formula  space group  case  method  result
TaPd5Zn4 (110)  #123  6.0 Å film  DFT-HSE06  work function 4.31 eV
Zr2Al2Si2C5  R-3m  Ge substituting for C (4-fold site), 1 in 15  r2SCAN+D3(BJ)  ΔE_sub 4.84 eV